| Compound | Symmetry | Functional | Result |
|---|---|---|---|
| Tl$_{4}$PoSe$_{4}$ | C2/m | r²SCAN+rVV10 | total DOS at the Fermi energy calculated with SOC 0.04 per eV per atom |
| Sc$_{2}$HfAl$_{9}$ | P4/mmm | r²SCAN | total DOS at the Fermi energy calculated with SOC 0.30 per eV per atom; cohesive energy with SOC 4.33 eV per atom |
| Sc$_{2}$RuIr$_{3}$Si$_{4}$ | P$\bar{4}$m2 | r²SCAN | total DOS at the Fermi energy calculated with SOC 0.49 per eV per atom; cohesive energy with SOC 6.16 eV per atom |
| Ta$_{4}$ZnSi | I422 | r²SCAN | total DOS at the Fermi energy calculated with SOC 0.54 per eV per atom; cohesive energy with SOC 6.40 eV per atom |
| La$_{3}$Co$_{2}$Sn$_{3}$ | C2/m | r²SCAN | total DOS at the Fermi energy calculated with SOC 0.50 per eV per atom |
| InSnSe$_{2}$ | I4mm | r²SCAN+rVV10 | total DOS at the Fermi energy calculated with SOC 0.29 per eV per atom |
| Nb$_{9}$W | P2$_{1}$/m | r²SCAN | total DOS at the Fermi energy calculated with SOC 1.26 per eV per atom; cohesive energy with SOC 6.48 eV per atom |
| Pt$_{7}$AlSi$_{2}$ | I4/mmm | r²SCAN | total DOS at the Fermi energy calculated with SOC 0.37 per eV per atom; cohesive energy with SOC 5.61 eV per atom |
| Cs$_{3}$Pb$_{2}$CeS$_{6}$ | C2/m | r²SCAN+rVV10 | total DOS at the Fermi energy calculated with SOC 0.54 per eV per atom |
| YScSb$_{2}$ | R$\bar{3}$m | r²SCAN+rVV10 | total DOS at the Fermi energy calculated with SOC 0.13 per eV per atom |
| Y$_{5}$Al$_{2}$Te | I4/mcm | r²SCAN | total DOS at the Fermi energy calculated with SOC 0.86 per eV per atom |
| Ag$_{5}$Au | Amm2 | r²SCAN | total DOS at the Fermi energy calculated with SOC 0.28 per eV per atom |
| Sc$_{4}$HfNi$_{5}$ | P4/mmm | r²SCAN | total DOS at the Fermi energy calculated with SOC 0.69 per eV per atom; cohesive energy with SOC 4.95 eV per atom |
| Y$_{8}$Si$_{3}$AsTe$_{4}$ | R$\bar{3}$m | r²SCAN+rVV10 | total DOS at the Fermi energy calculated with SOC 0.17 per eV per atom |
| CoPt$_{2}$Zn | Cmmm | r²SCAN | total DOS at the Fermi energy calculated with SOC 0.42 per eV per atom; cohesive energy with SOC 4.44 eV per atom |
| YNi2Sb | P63/mmc | r²SCAN | total DOS at the Fermi energy calculated with SOC 0.48 per eV per atom |
| Ba$_{2}$GeBi$_{5}$ | I4mm | r²SCAN+rVV10 | total DOS at the Fermi energy calculated with SOC 0.46 per eV per atom |
| Na3Tl2US6 | C2/m | r²SCAN | total DOS at the Fermi energy calculated with SOC 0.34 per eV per atom |
| Pd$_{3}$Bi$_{2}$Te$_{2}$ | C2/m | r²SCAN | total DOS at the Fermi energy calculated with SOC 0.35 per eV per atom |
| YHf$_{2}$B$_{6}$ | P6/mmm | r²SCAN | total DOS at the Fermi energy calculated with SOC 0.16 per eV per atom; cohesive energy with SOC 6.82 eV per atom |
| AgAu$_{3}$Zn$_{4}$ | R$\bar{3}$m | r²SCAN | total DOS at the Fermi energy calculated with SOC 0.24 per eV per atom |
| Ba$_{2}$CaAu$_{4}$Ga$_{3}$ | P$\bar{4}$m2 | r²SCAN | total DOS at the Fermi energy calculated with SOC 0.55 per eV per atom |
| La5Cu2Au3Al15 | I4mm | r²SCAN | total DOS at the Fermi energy calculated with SOC 0.25 per eV per atom |
| TaV$_{5}$W$_{4}$ | P4/mmm | r²SCAN | total DOS at the Fermi energy calculated with SOC 1.02 per eV per atom; cohesive energy with SOC 6.16 eV per atom |